Computed values

clean Cu(111) surface, reaction Ru(dmbd)(CO)3 → Ru(dmbd)(CO)2* + CO* (Ru(dmbd)(CO)3 = tricarbonyl(2,3-dimethylbutadiene)ruthenium) at a full inhibitor layer of butylphosphonic acid (bound by BuPO3H2 → PC4H10O3* + ½ H2; 5.4 per nm²), less one molecule per cell,, 1.48 nm² periodic slab, gas held at 10 Pa | transition-state theory on rev-vdW-DF2//r2SCAN+rVV10 (remark: not checked against measurements; a higher saddle may lie on the way; from a constrained structure, not a true saddle; the inhibitors move aside, over an unknown barrier; the reference layer relaxed to a lower form; the top may be a constrained point on the way into the layer; with estimated vibrations) | Arrhenius activation energy of the reaction from the adsorbed state (250 °C): 2.70 eV | log10 of the rate constant of the reaction from the adsorbed state in s⁻¹ (250 °C): -14.9 | log10 of the reverse rate constant in s⁻¹ (250 °C): 6.8 | log10 of the forward rate per site in s⁻¹, ignoring the reverse reaction (250 °C): -26.7
Rh(111) with 6.0×10¹⁴ Cl/cm² on its terrace, etch step *RhCl + *Cl → RhCl2(g) (the Rh is an adatom, and takes Cl from the terrace), in-plane supercell area: 0.99 nm2 | rev-vdW-DF2//r2SCAN+rVV10 (remark: not checked against measurements; another form of the site takes a further ligand with no barrier; its electronic state is in doubt; other bonds change too; r2SCAN+rVV10's magnetism here may be an artefact) | reaction energy (to the adsorbed products, before desorption): -0.09 eV
nitrogen substituting for oxygen in amorphous indium gallium zinc oxide (In:Ga:Zn = 1:1:2), O site, first coordination shell in the undefected structure: 2 Zn (1.92, 1.95 Å) + 1 In (2.11 Å) | r2SCAN (remark: a learned potential made the glass; not checked against measurements, and a related check on crystals missed; a single hole may be bound too weakly; one site in one model) | transition level below conduction band (0/-1): 0.48 eV | transition level above valence band (0/-1): 0.85 eV
tetragonal (P42/nmc) ZrO2 doped with 6.25 at.% Ge (cation basis), +2% biaxial strain relative to the polar phase's (111) plane, lowest-energy orientation for this phase, one Zr30Ge2O64 SQS cell | LDA (remark: not checked against measurements) | theoretical band gap (counting any defect levels): 4.13 eV